Cr2WB4 (Immm) by DFT (r2SCAN) => nearest neighbours (B–B) 1.77 Å, nearest neighbours (Cr–B) 2.17 Å, nearest neighbours (W–B) 2.35 Å
ULiCl6 (C2) by r²SCAN+rVV10 => nearest neighbours (Li–Cl) 2.52 Å, nearest neighbours (U–Cl) 2.52 Å
Sc4SiCSb (Cmcm) by DFT (r2SCAN) => nearest neighbours (Sc–C) 2.19 Å, nearest neighbours (Sc–Si) 2.87 Å, nearest neighbours (Sc–Sb) 2.89 Å
AlAcI (P-3m1) by r²SCAN+rVV10 => nearest neighbours (Al–Al) 2.61 Å, nearest neighbours (Al–Ac) 3.38 Å, nearest neighbours (Ac–I) 3.40 Å
AuCsCl2 (R-3m) by r²SCAN+rVV10 => nearest neighbours (Au–Cl) 2.27 Å, nearest neighbours (Cs–Cl) 3.45 Å
In2BiLiO6 (R3) by DFT (r2SCAN) => nearest neighbours (Li–O) 2.06 Å, nearest neighbours (Bi–O) 2.08 Å, nearest neighbours (In–O) 2.12 Å
CeTlI4 (C2/m) by r²SCAN+rVV10 => nearest neighbours (Ce–I) 3.09 Å, nearest neighbours (Tl–I) 3.46 Å
La2Ni4Ge3Sb (P-4m2) by DFT (r2SCAN) => nearest neighbours (Ni–Ge) 2.43 Å, nearest neighbours (Ni–Sb) 2.50 Å, nearest neighbours (La–Ni) 3.16 Å
Ca2MgAu2 (C2/m) by DFT (r2SCAN) => nearest neighbours (Mg–Au) 2.69 Å, nearest neighbours (Ca–Au) 3.07 Å
IrRuY2 (P4/mmm) by DFT (r2SCAN) => nearest neighbours (Y–Ru) 2.94 Å, nearest neighbours (Y–Ir) 2.96 Å
InAuS2 (Pnma) by r²SCAN+rVV10 => nearest neighbours (Au–S) 2.29 Å, nearest neighbours (In–S) 2.52 Å
LaTiO3 (R-3c) by r²SCAN+U => nearest neighbours (Ti–O) 2.04 Å, nearest neighbours (La–O) 2.41 Å